Simulation summary

Crystal	Space group	System	Method	Surface formation energy [J m-2]
LiCo(PO4)(OH)	P-1	(01-2) surface, no spin	r2SCAN+U	1.11
Hg2Mn3O8	#12	(31-1)-oriented surface	r2SCAN+U	0.89
Rb2HgSnTe4	I-42m	(110) surface	r²SCAN	0.19
ordered Mg0.2Zn0.8S	#156	(11-20)-oriented surface	r²SCAN	0.51